First-principles data

Within HSEsol, Hf<sub>2</sub>MoRu [P4/mmm] is found to have a density of states within about 0.2 eV of the Fermi level of 0.700 states/eV per atom and a mean Fermi velocity of 5.984 10⁵ m/s.
Within DFT-HSE06, a two-dimensional (2D) nanosheet of Ga<sub>6</sub>Te<sub>5</sub>Se is found to have a theoretical widest gap near the Fermi level of 2.185 eV and a theoretical gap between filled and empty levels of 2.185 eV.